Formula & Symmetry & Case & Theory & Remark & Result \\
\hline
(2×2)-O/Ru(0001) (0.25 ML, hcp hollow) & - & surface Ru atom (bonded to 9 Ru, and to C of the adsorbate; 1.1 Å below the adsorbate-free surface's top heavy atom) beside intact adsorbed CF, at a coverage of 0.99/nm² & r2SCAN on r2SCAN+rVV10 geometries & at best metastable, as a reacted form is lower & Bader charge of Ru (ground state) 0.13 e; Bader charge of Ru (with the core hole, counting its charge) -0.19 e \\
interstitial Zn near the interface of amorphous HfO2 on amorphous InGaZn4O7 & - & 5.9 Å into the amorphous HfO2 from interface 1, bonded to 5 O at charge +2 & DFT-HSE06 & one site in one model & net spin moment (charge state +2) 0.00 μB; length of the Zn atom's shortest bond, to O (charge state +2) 1.926 Å; intrinsic atomic orbital (IAO) charge of the Zn atom (charge state +2) 1.53 e \\
the reaction CH3CH2I* → CH3CHI* + H* on Mo(110) precovered with 10.7 F per nm² & - & 1.12 nm² cell & harmonic transition-state theory on rev-vdW-DF2 & this method missed its lab check on clean surfaces' barriers; the layer has a lower arrangement that the search missed; the layer rearranges into a higher form than its reference, and a lower one may exist; any barrier to entering the layer is left out & log10 of the reaction probability per collision from the gas (300 °C, if the layer doesn't block it) -5.5 \\
a-InGaO (In:Ga = 1:2) & - & Ga atom (bonded to 5 O at 1.89 to 1.99 Å), quenched sample no. 5, free of defects & LAK on r2SCAN geometries & such values missed their lab check; a learned potential made the glass & quadrupole coupling C_Q of ⁷¹Ga -11.3 MHz \\
reaction Rh(acac)(cod)* → Rh(acac)* + cod* on Rh(111) precovered with 5.1 H per nm² & - & 1.57 nm² cell, acac: acetylacetonate, cod: 1,5-cyclooctadiene & r2SCAN+rVV10//rev-vdW-DF2 & the same calculation in rev-vdW-DF2 missed its lab check on clean surfaces' barriers; the clean surface's value is doubtful; only an estimate, as no saddle converged; the slab's lower magnetic state isn't used; it binds differently on the clean surface & energy of the transition state less that on the clean surface, both relative to the gas 0.77 eV \\
H-passivated Ge(111) slab, one H per top Ge atom, with 6.4 H per square nanometre adsorbed on it & - & 1.25 nm² slab cell & rev-vdW-DF2//r2SCAN+rVV10 & a rebuilt layer, which a real surface needn't reach; r2SCAN+rVV10 missed its lab check on level shifts & shift of the vacuum level from the unmodified surface (against the potential deep in the slab) -0.01 eV \\
α-Al2O3 & R-3c & Sc on Al's site, charge +1, spin 1/2, about C1 symmetry, nucleus: Sc with 6 O at 1.98 to 2.12 Å, part of the defect, 4.29 Å from the atom with the most spin & DFT-HSE06 & - & net spin on the atom (in its Voronoi cell) 0.001 electrons; net p spin on the atom (in its PAW sphere) 0.001 electrons; net d spin on the atom (in its PAW sphere) 0.001 electrons \\
gaseous RhI(CO)3 & - & name: tricarbonyliodorhodium & G0W0@ωB97X-D3(BJ)//ωB97X-D3(BJ) & not checked against measurements & binding energy of occupied level 1 (counted from the highest, with levels of like energy grouped) 8.8 eV; binding energy of occupied level 2 (counted from the highest, with levels of like energy grouped) 8.9 eV; binding energy of occupied level 3 (counted from the highest, with levels of like energy grouped) 9.1 eV; binding energy of occupied level 4 (counted from the highest, with levels of like energy grouped) 10.3 eV; binding energy of occupied level 5 (counted from the highest, with levels of like energy grouped) 10.4 eV; binding energy of occupied level 6 (counted from the highest, with levels of like energy grouped) 10.5 eV \\
Si dangling bond (backed by two Si and one O) with added CH3 near the interface of HfO2/SiO2 on Si(001) & - & 0.5 Å deep in Si, interface 4, bottom Si(001)/SiO$_2$ interface & DFT-r2SCAN & one site in one model; the site was built around H, so may be tight; a lower structure may be missing; its depth differs with its charge; not checked against measurements & passivation reaction energy (negative if exothermic) exchanging atoms with graphite and H2 molecules (Fermi level at mid-gap of Si) -2.31 eV; passivation reaction energy (negative if exothermic) from CH4, releasing 1/2 H2 (Fermi level at mid-gap of Si) -1.07 eV \\
an O vacancy near the interface of SiO2 on the polar faces of 4H-SiC (model 3) & - & 2.7 Å into the amorphous SiO2 from interface 1, the Si face, (0001), of 4H-SiC against SiO2, at a site bonded to 2 Si & DFT-r2SCAN & one site in one model; a metastable level in HSE06; the same calculation in HSE06 missed its lab check & transition level above valence band of 4H-SiC (+2/+1) 0.67 eV \\
bond scission in SiH$_3$CH$_3$* to give CH$_3$* and SiH$_3$* on Si-terminated TaSi$_2$(10$\bar{1}$2) with a pre-existing Br adlayer of 7.9 atoms per nm² & - & slab cell with a surface area of 1.53 nm² & rev-vdW-DF2 & this method missed its lab check on clean surfaces' barriers; the surface itself rearranges; an adsorbed state may be short-lived; the layer has a lower arrangement that the search missed; the layer rearranges into a higher form than its reference, and a lower one may exist; may include a further rebuilding of the surface & activation barrier from the adsorbed reactant 3.90 eV; reverse activation barrier from the separately adsorbed products 2.22 eV \\
Hf$_{0.5}$Zr$_{0.5}$O$_2$ in the tetragonal P42/nmc phase & - & epitaxially strained to the (011) plane of the polar phase at +1% biaxial strain, in its own lowest-energy orientation, single Hf$_{16}$Zr$_{16}$O$_{64}$ SQS & r2SCAN+rVV10 & - & mean bond length of Hf 2.122 Å; mean bond length of Zr 2.142 Å; mean bond length of O 2.132 Å \\